We ran SevenNet-l3i5 (machine-learned potential) on Sr2NF (strontium nitride fluoride) [No. 227] and found that its energy of formation is -1.90 eV per atom. We ran LDA (VWN) on HoSI [No. 59] and found that its net moment is 1.33 μB per atom.